Q: What does DFT-LDA give for intermetallic TiRu2Al [R-3m] (on the lattice of MnRu2Al)?
A: The near-Fermi-level density of states (DOS, window half-width ≈ 0.4 eV) is 0.780 states/eV per atom.

Q: What does HSE06 hybrid DFT give for HfMoSn2S8 (hafnium molybdenum tin sulfide) [C2/m] (at 0.5 GPa)?
A: The near-Fermi-level density of states (DOS, window half-width ≈ 0.4 eV) is 0.219 states/eV per atom.